Simulation summary

Q: What does HISS give for near-interface N_O plus H in an a-Al2O3/a-InGaZn4O7 stack (0.3 Å into the amorphous Al2O3 from interface 1) (remark: one site in one model; one charge is only metastable; the same calculation in HSE06 missed its lab check)?
A: The ε(0/-1) − E_VBM, a-InGaZn4O7 is 6.35 eV and the ε(0/-2) − E_VBM, a-InGaZn4O7 is 4.51 eV.

Task: estimate the HSE06 ΔSCF on r²SCAN+rVV10 geometries result for a C atom (bonded to 3 C) of intact adsorbed Pt(MeCp)Me3 on clean Ge(100)-p(2×2) with buckled dimers (coverage 0.78 per nm²) (remark: not checked against measurements; partly dissociated, with a bond stretched by over 18%; at best metastable, as a reacted form is lower; less sure, as electrons probably drifted into a level that the hole pulls down).
Answer: core-level C 1s binding-energy shift (relative to C bonded to 3 C and Pt in gaseous Pt(MeCp)Me3) -1.29 eV

Q: What does r2SCAN give for an H atom (neighbours Zn at 1.79 Å (which has 3 O), Zn at 1.82 Å (3 O), Zn at 2.00 Å (3 O); nearest O at 2.69 and 2.77 Å) at an O vacancy holding one H (charge -1; as H on metal; the missing O was bonded to 1 In and 3 Zn; nearest metals Zn at 1.8 Å, Zn at 2.0 Å, Zn at 2.2 Å, In at 2.7 Å and Zn at 3.0 Å) in amorphous InZnO_x (In/Zn = 1/5) (remark: such values missed their lab check, which had only other elements; a learned potential made the glass; it may ionize in a larger cell; metals trap two of the electrons, and in HSE06 such forms are almost never as stable as charge +1; includes a lasting rearrangement of the glass)?
A: The ²H quadrupolar coupling constant (C_Q) is -0.031 MHz and the EFG asymmetry parameter η is 0.18.

Task: estimate the RPBE on r²SCAN+rVV10 geometries result for ferroelectric orthorhombic (Pca2_1) Hf0.5Zr0.5O2(001) sandwiched between RuAl(110) electrodes under short-circuit conditions (8 cation planes thick, ordered alloy, CsCl-type RuAl strained to fit the film, abrupt single-domain model, polarization counted from cubic fluorite, with 1/2 O removed for each outermost cation at its top interface, polarized toward the top interface) (remark: not checked against measurements).
Answer: change in the top electron barrier on going from the stoichiometric to the off-stoichiometric interface -0.05 eV

Task: estimate the ωB97M-V//ωB97X-D3(BJ) result for the gas-phase protolysis SiCl4 + CH3C(O)OH → SiCl3OC(CH3)(O) + HCl (remark: this method missed its lab check on activation energies; part of the path wasn't followed, so the barrier may be higher).
Answer: ΔH‡(298 K) relative to separated reactants on the singlet surface 56.4 kJ/mol

Q: What does HSE06 on r²SCAN geometries give for an O atom (bonded to 2 Ga; 3.89 Å from the defect) at interstitial H (charge +1; as a hydroxyl; nearest metals Ga at 2.4 Å, Ga at 2.5 Å, Ga at 2.6 Å, In at 2.8 Å and Ga at 2.8 Å) in amorphous InGaO_x (In/Ga = 1/5) (remark: such values missed their lab check; a learned potential made the glass)?
A: The ¹⁷O quadrupole coupling C_Q (eQV_zz/h) is 4.67 MHz.

Task: estimate the RPBE ΔSCF on r²SCAN+rVV10 geometries result for a C atom (in C9H15Pt; bonded to 3 H and Pt; 4.4 Å above the adsorbate-free surface's top heavy atom; one of 2 alike) of the adsorbed product of the step Pt(MeCp)Me3 → C9H15Pt* + H* (Pt(MeCp)Me3 dissociates at a C-H bond of the ring's methyl) on Pt(111)-(2×2) with 0.25 ML of O in fcc sites (coverage 0.94 per nm²) (remark: its lab check passed, but had no case like this; the program warned about the relaxation's electronic state; the product may have lower forms; a charge-transfer final state, so the main line may lie higher).
Answer: BE(C 1s) relative to the Fermi edge with single-line experimental calibration 283.72 eV

Task: estimate the r²SCAN with half a core hole result for an O atom (neighbours Ga at 1.86 Å (which has 4 O), Ga at 1.88 Å (4 O), Zn at 2.04 Å (4 O); 3.5 Å from the defect) at an O vacancy (charge 0; the missing O was bonded to 2 Ga and 1 Zn; nearest metals Ga at 1.2 Å, Ga at 1.7 Å, Zn at 2.7 Å, Ga at 3.1 Å and Zn at 3.3 Å) in amorphous GaZnO_x (Ga/Zn = 1/1) (remark: such values missed their lab check; a learned potential made the glass).
Answer: shift in the O K-edge absorption threshold with respect to the same atom without the defect -0.70 eV and shift in the center of gravity of the O K-edge absorption relative to the same atom without the defect -0.11 eV